Within r²SCAN+rVV10, Ba2ThS6 in I41/amd is found to have a density of 4.91 g/cm³, an energy above competing phases of 19 meV/atom and a cohesive energy of 5.19 eV/atom.
Cs2BaTe2 in P-3m1 was studied in r2SCAN, where its density equals 4.30 g/cm³, its energy above competing phases equals 104 meV/atom and its cohesive energy equals 3.07 eV/atom.
SiH3Cl in Cmc21 was studied in r²SCAN+D4, where its density equals 1.30 g/cm³ and its energy above competing phases equals 8 meV/atom.
Sr2CuF6 in I4/mmm was studied in r2SCAN, where its density equals 4.86 g/cm³, its energy above competing phases equals 79 meV/atom and its cohesive energy equals 4.79 eV/atom. Experimentally, Sr2CuF6 (P-4b2) has a density of 4.36 g/cm³ (X-ray density, X-ray powder diffraction).
Within r2SCAN, Rb2Au7As4 in C2 is found to have a density of 8.55 g/cm³, an energy above competing phases of 22 meV/atom, a cohesive energy of 3.08 eV/atom and a states at Fermi level of 0.06 per eV per atom.
Within r²SCAN+D4, Sb2OS2 in P21/c is found to have a density of 4.85 g/cm³ and an energy above competing phases of 118 meV/atom. Experiment gives Sb2OS2 (kermesite, P-1) a density of 4.68 g/cm³ (specific gravity).
Within r2SCAN, ε-Bi2O3 is found to have a density of 8.51 g/cm³, an energy above competing phases of -48 meV/atom and a cohesive energy of 3.90 eV/atom. In experiments on Bi2O3 (bismite, P21/c), the density is 9 g/cm³. In experiments on Bi2O3 (monoclinic, P21/c), the cohesive energy is 3.573 eV per atom (0 K).
BiGeTaO6 in Pc was studied in r²SCAN+rVV10, where its density equals 7.48 g/cm³, its energy above competing phases equals 98 meV/atom and its cohesive energy equals 5.75 eV/atom.
Within r2SCAN, TlBF4 in Pnma is found to have a density of 5.24 g/cm³, an energy above competing phases of -147 meV/atom and a cohesive energy of 4.80 eV/atom.
Within vdW-DF3-opt2, CsRbO in R-3m is found to have a density of 4.38 g/cm³ and an energy above competing phases of 13 meV/atom.
P5N5Cl10 in P1 was studied in r²SCAN+D4, where its density equals 2.10 g/cm³ and its energy above competing phases equals 7 meV/atom. Experimentally, P5N5Cl10 (phase not stated) has a density of 1.96 g/cm³ (293 K).
Within r2SCAN, Ni2MnS2 in P-3m1 is found to have a density of 5.64 g/cm³, an energy above competing phases of 174 meV/atom, a cohesive energy of 4.18 eV/atom and a states at Fermi level of 0.55 per eV per atom.